[RPBE] YNiBiO [P4/nmm, No. 129], (001) face: adsorption energy of atomic hydrogen at the GGA-RPBE level = -0.72 eV